Calculated properties

According to optB88-vdW//rev-vdW-DF2, an adsorbed H atom on the Al-terminated RuAl(100) surface precovered with 22.3 O atoms/nm² (slab cell with a surface area of 1.07 nm²) (remark: the same calculation in rev-vdW-DF2 missed its lab check on clean surfaces; the surface itself rearranges; may include a further rebuilding of the surface; the clean surface was searched harder than the layer) has a change in adsorption energy from the clean surface (positive if weaker) of 0.29 eV.

At the DD-PBE0 on HSE06 geometries level, the indium-titanium pair (InHf–TiHf) in monoclinic HfO₂ (charge 0, spin 1/2, about C1 symmetry, nucleus: In with 7 O at 2.10 to 2.40 Å, part of the defect, 2.34 Å from the atom with the most spin) (remark: a lower, rearranged state exists; the isotropic part lacks core polarization) shows an isotropic ¹¹⁵In hyperfine coupling a of -36.5 MHz and an axial ¹¹⁵In hyperfine coupling b (A∥ = a + 2b) of -0.93 MHz.